We ran transition-state theory on HSE06-D3(BJ)//r2SCAN+rVV10 on the reaction HfCl4 → HfCl3* + Cl* (opening one of the surface's Si-O bonds) on α-cristobalite SiO2(101) at a coverage of 4.9 Cl nm⁻² (1.63 nm² surface unit cell, gas-phase pressure of 10 Pa) (remark: r2SCAN+rVV10 missed its lab check on sticking probabilities) and found that its Arrhenius activation energy of the reaction from the adsorbed state at 250 °C is 2.48 eV, its decadic logarithm of the rate coefficient in s⁻¹ for reaction out of the adsorbed state at 250 °C is -12.3, its log10 of the reverse rate constant in s⁻¹ at 250 °C is 6.2 and its log10 of the one-way (forward) rate per site in s⁻¹ at 250 °C, with no reverse reaction is -20.9.